Calculated properties

| compound | symmetry | method | real part of the relative permittivity at 633 nm | absorptive part ε2 of the complex permittivity for 633 nm light |
|---|---|---|---|---|
| ordered Zr0.5Ti0.5Ni2 | F-43m, cubic | r2SCAN meta-GGA | -14 | 27 |
| Mg5AuIn | P4/mmm, tetragonal | r2SCAN meta-GGA | -19 | 28 |
| ScNi4Ga | F-43m, cubic | r2SCAN meta-GGA | -5.3 | 15 |
| LaAu9Ga3 | C2/m | r2SCAN meta-GGA | -13 | 16 |
| YMgNiCu | F-43m | r2SCAN meta-GGA | -8.3 | 13 |
| LaGe3 | R-3m | r2SCAN meta-GGA | -6.8 | 19 |
| TiMnPt6 | P4/mmm, tetragonal | r2SCAN meta-GGA | 4.6 | 41 |
| Ca2GaSnN | P21/m | r2SCAN meta-GGA | 9.5 | 9.8 |
| BaPdSi4 | C2/m, monoclinic | r2SCAN meta-GGA | 5.6 | 22 |
| Zn6GaAl12 | R-3, rhombohedral | r2SCAN meta-GGA | -40 | 39 |
| MgPd4Au3 | I4/mmm, tetragonal | r2SCAN meta-GGA | -7.0 | 16 |
| Pa2H2SeS | P-3m1, trigonal | r2SCAN meta-GGA | 0.50 | 5.7 |
| ScMg2Rh4In | P4/mmm, tetragonal | r2SCAN meta-GGA | -1.7 | 19 |
| dichromium boride | C2/m, monoclinic | r2SCAN meta-GGA | 6.0 | 32 |
| MgCu4Sb | F-43m, cubic | r2SCAN meta-GGA | -13 | 23 |
| La2CoGaSb | P4/mmm, tetragonal | r2SCAN+rVV10 | 5.3 | 18 |
| SrPd2In5 | Immm, orthorhombic | r2SCAN meta-GGA | -14 | 21 |
| TbFeSi | P4/nmm, tetragonal | r2SCAN meta-GGA | 0.34 | 15 |
| LaPd3Au2 | P6/mmm, hexagonal | r2SCAN meta-GGA | -1.9 | 21 |
| SrAgGa2 | Cmcm, orthorhombic | r2SCAN meta-GGA | -6.8 | 18 |
| HfZrGe | P-62m, hexagonal | r2SCAN meta-GGA | 3.1 | 31 |
| CrTe2 | Cmce | r2SCAN+rVV10 | 4.5 | 8.3 |
| Ti8PtAg3 | P4/mmm, tetragonal | r2SCAN meta-GGA | -1.3 | 28 |
| Ca6In2N | Fm-3m, cubic | r2SCAN meta-GGA | 3.6 | 16 |